[r2SCAN+SOC] Ba5Ga2Al3Sn (P-6m2): D(E) averaged from about 0.4 eV below to about 0.4 eV above EF = 0.376 states/eV per atom
[HSE06 hybrid DFT] Ti2Mo3Si3 (Ibam, orthorhombic): D(E) averaged from about 0.4 eV below to about 0.4 eV above EF = 0.435 states/eV per atom
[rMS-RPBEl] TiTaMoRu (F-43m, cubic), hafnium substituting for molybdenum (Hf(Mo)), 1 out of 8: D(E) averaged from about 0.4 eV below to about 0.4 eV above EF = 0.659 states/eV per atom
[GAM] ordered Ta0.6Nb0.4 (I4/mmm, tetragonal), neutral vacancy on the niobium sublattice (V(Nb)), supercell of 25 atoms: D(E) averaged from about 0.4 eV below to about 0.4 eV above EF = 1.387 states/eV per atom
[SOGGA] LaRh2GaGe (I4mm, tetragonal), aluminum substituting for gallium (Al(Ga)), 1 out of 5: D(E) averaged from about 0.4 eV below to about 0.4 eV above EF = 0.508 states/eV per atom
[optPBE-vdW] TiAu2 (I4/mmm), W substituting for Au, 1 in 18: D(E) averaged from about 0.4 eV below to about 0.4 eV above EF = 0.645 states/eV per atom, spin polarisation near the Fermi level = 5.38 %, net μ_spin per cell = 0.853 Bohr magnetons, maximum local spin moment = 0.307 Bohr magnetons
[HSE06 hybrid DFT] Ti12NiAl3 (P4/mmm), Ge substituting for Al (site 2 of 2), 1 in 6: D(E) averaged from about 0.4 eV below to about 0.4 eV above EF = 0.833 states/eV per atom
[BEEF-vdW] ordered Hf1.5Zr0.5NbN3 (P-6m2, hexagonal), neutral hafnium antisite on the zirconium site (Hf(Zr)), supercell of 48 atoms: D(E) averaged from about 0.4 eV below to about 0.4 eV above EF = 0.342 states/eV per atom
[r2SCAN meta-GGA] HfZr2C2N (P3m1), neutral C vacancy (next to 3 Hf and 3 Zr), 24-atom cell: D(E) averaged from about 0.4 eV below to about 0.4 eV above EF = 0.223 states/eV per atom
[GGA-PBEsol] NiSnSb (R-3m), Pb substituting for Sb, 1 in 8: D(E) averaged from about 0.4 eV below to about 0.4 eV above EF = 0.526 states/eV per atom
[vdW-DF3-opt1] Pt2Al3 (P-3m1), Bi substituting for Pt, 1 in 12: D(E) averaged from about 0.4 eV below to about 0.4 eV above EF = 0.246 states/eV per atom
[optB86b-vdW] zeta-Cu10Sn3 (P63/m, hexagonal): D(E) averaged from about 0.4 eV below to about 0.4 eV above EF = 0.230 states/eV per atom